the reaction Si2H6* → 2 SiH3* on Si-terminated Mo3Si(110) precovered with 8.9 Si per nm², 1.35 nm² cell / harmonic transition-state theory on RPBE//rev-vdW-DF2 / log10(k_rev/s⁻¹) at 300 °C, per site at unit coverages -5.4 / log₁₀ of the surface reaction probability per collision from the gas phase at 300 °C -13.0
SiBr2I2* → SiBr2I* + I* on the Mo/Si-terminated (110) surface of tetragonal MoSi2 / optB88-vdW//rev-vdW-DF2 (remark: the same calculation in rev-vdW-DF2 missed its lab check; the barrier may be too low, as DFT didn't follow the whole path) / ETS − EIS, with the adsorbed reactant as initial state 0.28 eV / ETS relative to the gas-phase reactant -2.72 eV
zirconium(III) nitride [Fm-3m], beryllium impurity atoms dissolved, rich limits set by the pure elements or spontaneous vacancies, ignoring other compounds / optB86b-vdW on r2SCAN geometries (remark: not checked against measurements) / equilibrium Ea for interstitial diffusion from the ground-state site, Zr-rich 4.29 eV / equilibrium Ea for interstitial diffusion from the ground-state site, N-rich 5.85 eV
decomposition of NbCl5* to NbCl4* + Cl* over silicon-terminated NbSi2(10-12) with preadsorbed iodine (5.2 atoms/nm²), 1.53 nm² cell / rev-vdW-DF2 (remark: this method missed its lab check on clean surfaces' barriers; only an estimate, as no saddle converged) / ETS − EIS, with the adsorbed reactant as initial state 0.25 eV